First-principles data

Calculations on intact adsorbed hexafluorobutadiene on bare Mo(110) slab (coverage 0.89 per nm²) with r²SCAN on r²SCAN+rVV10 geometries (remark: at best metastable, as a reacted form is lower) yield a work function after adsorption of 5.09 eV.